r2SCAN+rVV10 run on gold (Fm3̄m), substitutional Cu dopant, substituted fraction x = 1/27 (remark: doubtful) finished: density of states within about 0.4 eV of the Fermi energy = 0.327 states/eV per atom
r2SCAN run on Ti₄NbN₅ (C2/m), neutral interstitial B, cell size N_atoms = 30 finished: density of states within about 0.4 eV of the Fermi energy = 0.373 states/eV per atom
TPSS run on Pt₂GeSi (Pm), Sb on the Ge site (site 3 of 4), with 25% antimony finished: density of states within about 0.4 eV of the Fermi energy = 0.301 states/eV per atom
revPBE run on Ta2WMoC4 (Amm2), neutral W-on-Ta antisite (site 1 of 2), 24-atom cell finished: density of states within about 0.4 eV of the Fermi energy = 0.480 states/eV per atom